First-principles data

At the HSE06@PBE level, the (001) face of HZO (HfZrO₄) (No. 14) (10.8 Å film) shows a computed smallest direct gap of 5.314 eV.

At the LAK level, GaAl₂Sb₃ (No. 156) shows a computed smallest direct gap of 0.942 eV.

At the PBE0@PBE level, the Mg₂ZnO₃(001) surface (No. 139) (19.0 Å film) shows a computed smallest direct gap of 5.534 eV.

At the SCAN level, Zr₂N₂ClBr (No. 160) shows a computed smallest direct gap of 2.412 eV.

As measured, bulk SiC (3C, F-43m) has a smallest direct gap of 6.0 eV (298 K). According to vdW-DF, the (112̄0) face of silicon carbide (SiC) (No. 187) (7.7 Å film) has a computed smallest direct gap of 1.096 eV.

According to PBEsol, the CsTlI₂(101̄0) surface (No. 164) (9.0 Å film) has a computed smallest direct gap of 2.995 eV.

At the PBE level, a (112̄0) slab of Ge₃C (about 7 Å thick, with Si for the outermost Ge) shows a computed smallest direct gap of 0.471 eV.

Experiment gives Bi2Te2Se (R-3m) a band gap of 0.3 eV (n-type). According to PBE+D3, a sheet of Bi2Te2Se (R-3m) (1 layer) has a computed smallest direct gap of 1.251 eV.

According to PBE0@PBE, the (10-10) surface of Rb2LiRhCl6 (P-3m1) (6.0 Å film) has a computed smallest direct gap of 4.162 eV.

According to PBE0@PBE, a (10-10) film of KSnAs (about 7 Å thick) has a computed smallest direct gap of 1.735 eV.

At the PBE+D3(BJ) level, a (110) slab of indium arsenide (InAs) (about 9 Å thick) shows a computed smallest direct gap of 0.875 eV.

Experiment gives bulk Ga0.5In0.5P (alloy, F-43m) a band gap of 1.9 eV (298 K, direct, random alloy (disordered Ga/In)). According to HSE06@PBE, the InGaP₂(112̄0) surface (No. 156) (8.0 Å film) has a computed smallest direct gap of 2.439 eV.